First-principles data

PET-MAD-S 1.6+D3(BJ) (machine-learned potential) predicts that CsRbHfF<sub>4</sub>Br<sub>2</sub> [P2/m, #10] (superlattice with 2/2 periodicity) (remark: doubtful: it relaxed to a cell whose proportions differ from the given one's by over 8%) has a formation energy of -3.17 eV/atom.